F_O in amorphous In-Zn oxide (In:Zn = 1:3) by HISS (remark: a learned potential made the glass; not checked against measurements; a lower hop is often missed; one hop doesn't show how mobile it is) -> standard deviation across sites of the lowest single-hop activation energy of F, charge +1 0.54 eV
F_O defect in a-In-Ga-Zn-O with a cation ratio of In:Ga:Zn = 2:1:2 by r2SCAN meta-GGA (remark: a learned potential made the glass; not checked against measurements; a lower hop is often missed; one hop doesn't show how mobile it is) -> standard deviation across sites of the lowest single-hop activation energy of F, charge +1 0.64 eV
O at an interstitial site in amorphous In-Ga-Zn oxide (In:Ga:Zn = 2:3:1 at. ratio) by HSE06 hybrid DFT (remark: a learned potential made the glass; not checked against measurements; it may sooner change its charge at most sites; a lower hop is often missed) -> standard deviation over sites of the lowest single-hop barrier (charge 0, the O-O bond passes to another pair of O) 0.26 eV
H interstitial in amorphous In-Ge-O (In:Ge = 5:1) by DD-PBE0 (remark: a learned potential made the glass; not checked against measurements; only 5 of 18 sites gave a value; in r2SCAN it would probably ionise first at some sites) -> site-to-site standard deviation of the minimum single-hop barrier from metal-bound H to a hydroxyl, q = -1 0.28 eV